First-principles data

orthorhombic Tl3SeCl (Cmcm, orthorhombic) was studied in r²SCAN+rVV10, averaged at 300 K, where its average effective mass of holes equals 0.25 m_e.